DFT results

Q: What does r2SCAN-D4//ωB97X-D3(BJ) give for the gas-phase dissociative electron attachment e⁻ + POBr2 → PBr2 + O⁻ (remark: not checked against measurements)?
A: The 0 K thermochemical threshold energy is 3.53 eV.

Task: estimate the r2SCAN+rVV10 result for a freestanding GaN thin film with (11-20) orientation and 10 cation layers derived from the wurtzite structure (P63mc) (with 4 H2O taken up on each face per 29 Å² cell) (remark: not checked against measurements).
Answer: avg. Bader charge of surface O (CN = 3) -1.30 e, mean cation–OH bond distance for 1-fold coordinated OH at the surface 1.82 Å and average Bader charge on surface OH species coordinated to 1 metal atom -0.68 e

Q: What does r2SCAN + Boltzmann transport with a constant mean free path give for Cs2In3 (I4/mmm) (r2SCAN structure) (remark: not checked against measurements; its Fermi surface is small, so slight doping could change this greatly; it has a gap, or nearly one, in some functional, so may be no metal)?
A: The three-axis average of the transverse orbital MR at a field-mean free path product of 100 T nm is 9.5 %, the three-axis average of the transverse orbital MR at a field-mean free path product of 1000 T nm is 380 %, the longitudinal orbital MR (three-axis average, field × mean free path = 100 T nm) is 3.0 % and the longitudinal orbital MR (three-axis average, field × mean free path = 1000 T nm) is 17 %.

Task: estimate the ωB97M-V/SMD//B3LYP-D4 result for the third intermediate in the aqueous cleavage of the Si-N bond of Si(NHSiH3)2(OH)-NHSiH3 (a cluster model of silicon nitride) by water (helped by H2SO4) (3 further explicit waters, etchant at 1 mol/L, its parts already together, associative path; at this point: adduct).
Answer: Wiberg bond index (WBI) for the Si-N bond to the departing group 0.40, central Si atomic charge (IAO) 1.78 e and IAO partial charge of the leaving nitrogen atom -0.93 e

Task: estimate the r2SCAN result for C on N's site in beta-Si3N4 (P63/m) (charge -1, Cs symmetry, local vibrational mode: the only one) (remark: may lie within the host's longitudinal optical band).
Answer: harmonic frequency ω 1177 cm⁻¹, harmonic frequency with ¹³C substituted for ¹²C at the defect C atom 1145 cm⁻¹ and harmonic frequency with one ²⁸Si atom 1.73 Å from the defect's C replaced by ³⁰Si 1174 cm⁻¹

Task: estimate the harmonic transition-state theory on r2SCAN+rVV10//rev-vdW-DF2 result for the reaction SiCl2N(CH3)2* → N(CH3)2* + SiCl2* on Co/Si-terminated CoSi(100) (remark: the same calculation in rev-vdW-DF2 missed its lab check on barriers; the slab's lower magnetic state isn't used).
Answer: log10 of the rate constant of the forward reaction in s⁻¹ at 200 °C 4.1, log10 of the rate constant of the forward reaction in s⁻¹ at 300 °C 5.8, log10 of the rate constant of the forward reaction in s⁻¹ at 400 °C 7.0 and common logarithm of the rate constant of the back reaction in s⁻¹ per site, at 300 °C and unit coverages 8.6

Task: estimate the r2SCAN+rVV10 result for Al_3/TiN(100) (clean surface) (lowest flat-lying form).
Answer: r_min(Al-Al) within the cluster 2.80 Å, shortest distance to a surface N atom 1.94 Å, qB(cluster) 1.09 e, Hirshfeld net spin population N↑ − N↓ of the cluster 0.0 Bohr magnetons and binding energy of the cluster to the surface, relative to the free cluster in the same frozen geometry (positive if bound) 6.39 eV

Task: estimate the B2GP-PLYP-D3(BJ)//ωB97X-D3(BJ) result for the unimolecular gas-phase decomposition of AlH2(OH) to AlH2 + OH (remark: not checked against measurements).
Answer: bond dissociation energy at 0 K 5.53 eV

Task: estimate the vdW-DF2 result for HfCp(NMe2)3 adsorbed on bare Ti(0001) (coverage 0.84 per nm², intact) (remark: the same calculation in r2SCAN+rVV10 missed its lab check; at best metastable, as a reacted form is lower in r2SCAN+rVV10).
Answer: adsorption energy (negative if bound) -1.52 eV

Task: estimate the ωB97X-D3(BJ) result for gaseous Sn(allyl)Me3⁺ (doublet, cation of: (allyl)trimethyltin).
Answer: ZPE 4.855 eV

Task: estimate the r2SCAN result for a single F atom inserted into amorphous Ru50Ta50 (in one cell, at the most stable site, with nearby atoms Ta 2.15, Ta 2.16, Ru 2.28, Ta 2.28, Ta 2.68 Å away, without zero-point energy) (remark: not checked against measurements; a learned potential made the glass).
Answer: solution energy E_sol at the lowest-energy site (per atom, referenced to F2 gas) -2.01 eV

Q: What does rev-vdW-DF2 give for O(ads) on the Si-terminated (011) face of PtSi (axes b < a < c, the most weakly bound atom of an adsorbed layer of 10.1 O atoms/nm² (8 per cell), with the others left on the surface, most stable site) (remark: metastable, as a structure with a displaced host atom lies over 1 eV lower)?
A: The vertical position of O above the clean surface's outermost atoms is 1.14 Å, the distance between O and the closest Si atom is 1.58 Å, the distance between O and its nearest O neighbour in the adsorbed layer is 2.79 Å and the q_Bader(O) is -1.28 e.

Q: What does optB88-vdW//rev-vdW-DF2 give for the RhF6 + AlH3 → RhF5 + AlH3F reaction with all species adsorbed on Al/Rh-terminated RhAl(110) (remark: this method puts whole depositions too far uphill)?
A: The reaction energy at infinite separation of the adsorbed species is -4.48 eV.

Task: estimate the r2SCAN+rVV10 result for polar orthorhombic Hf0.5Zr0.5O2 (space group 29) with cation-site Sc at 6.25% and compensating O vacancies on 1.56% of the O sublattice ((001) film at -1% biaxial strain, one quasi-random Hf15Zr15Sc2O63 cell).
Answer: Bader charge of Sc (average) 2.11 e, Bader charge of Hf (average) 2.72 e, Bader charge of Zr (average) 2.69 e and Bader charge of O (average) -1.35 e

Task: estimate the rev-vdW-DF2//r2SCAN+rVV10 result for the reaction Hf* + WCl6(g) → [1 W in Hf's place, with 2 Cl adsorbed]* + HfCl4(g) at a top Hf atom (originally bonded to 6 O) on HfO2(-111) (monoclinic phase, bare surface) (1.31 nm² cell) (remark: not checked against measurements).
Answer: conversion reaction energy -1.79 eV

Task: estimate the LAK on r2SCAN geometries result for a Zn atom (bonded to 4 O; 3.90 Å from the defect) at an O vacancy (charge 0; the missing O was bonded to 3 In and 1 Zn; nearest metals In at 1.8 Å, Zn at 1.8 Å, In at 2.5 Å, In at 3.1 Å and Zn at 3.6 Å) in a-InGaZnO (In:Ga:Zn = 4:2:3) (remark: such values missed their lab check; a learned potential made the glass).
Answer: ⁶⁷Zn C_Q -20.6 MHz

Task: estimate the r2SCAN+rVV10 result for one HF molecule in amorphous SiOCN with 11% H (modelled as Si40O40N18C10H14) (at one cell's bottleneck, centred 2.55 Å from the nearest atom of the undisturbed glass, closest contact H to O 2.33 Å) (remark: not checked against measurements; the glass is a bond-switching model; for the intact gas, which may also react with the glass).
Answer: permeation barrier (highest point on the lowest-barrier path through the glass, relative to the free gas) -0.37 eV, energy barrier for diffusion along the easiest path through the glass (highest point minus lowest-energy site) 0.38 eV and zero-point energy (ZPE) correction to the energy barrier for permeation 0.03 eV

Task: estimate the ωB97M-V//ωB97X-D3(BJ) result for gaseous NiMe (name: methylnickel).
Answer: 2S+1 (ground state) 2

Task: estimate the harmonic transition-state theory on r2SCAN+rVV10//rev-vdW-DF2 result for acac ligand detachment from Rh(acac)3* to give Rh(acac)2* + acac* on Rh(111) with H preadsorbed at 5.1 × 10¹⁴ atoms/cm² (1.57 nm² cell, acac: acetylacetonate) (remark: the same calculation in rev-vdW-DF2 missed its lab check on clean surfaces' barriers; the energy of spin polarization is rev-vdW-DF2's; DFT didn't follow the whole path; the slab's lower magnetic state isn't used; may be too fast, as any rise to the separated fragments isn't counted).
Answer: log10 of the rate constant of the forward reaction in s⁻¹ at 200 °C 1.2, log10 of the rate constant of the forward reaction in s⁻¹ at 300 °C 3.4 and log10 of the rate constant of the forward reaction in s⁻¹ at 400 °C 4.9

Q: What does r2SCAN + T-matrix and Boltzmann transport give for interstitial Fe in ZnInGaO4 (R3m) (ordered model, charge +3, 5 unpaired electrons, no free-carrier scattering, 1e20 defects/cm³, averaged over directions) (remark: this method missed its lab check on dopants that give free carriers; the defect's scattering is probably a little low; leaves out scattering by the defect's spin or reorientation; the real, disordered material conducts heat much less well)?
A: The κ_lat at room temperature with defect-induced IFC changes alone (defect mass set to zero) is 16.8 W m⁻¹ K⁻¹.

Q: What does rev-vdW-DF2 give for *AlFI2 → *AlFI + *I on the Al/Ni-terminated NiAl(110) facet (remark: this method missed its lab check)?
A: The energy of the activated complex relative to the reactant in the gas phase is -2.03 eV.

Q: What does binary-encounter-Bethe (BEB) theory on Hartree-Fock orbitals with an ωB97M-V threshold give for gaseous dmbd (name: 2,3-dimethyl-1,3-butadiene) (remark: not checked against measurements)?
A: The peak position of the electron-impact ionization cross section is 74 eV.

Task: estimate the r2SCAN result for ZnO:Ga (P6_3mc, N_Ga = 8.8×10²⁰ cm⁻³, substitutional on 2.08% of the Zn sublattice) (periodic array of neutral dopants, at the undoped r2SCAN lattice, no spin-orbit coupling) (remark: not checked against measurements).
Answer: EF relative to the CB edge (undoped host, equal number of excess electrons, jellium countercharge) 1.064 eV

Q: What does RPBE//r2SCAN+rVV10 give for the removal of one surface atom as AlF3(g) on AlN(10-10), with one OH on each top Al and one H on each top N, after replacing 4.3 OH per nm² by F (0.93 nm² cell) (remark: not checked against measurements; an upper bound; the starting surface has a lower form)?
A: The energy of removal at the most favourable site found, using surface ligands where any are needed is 5.74 eV.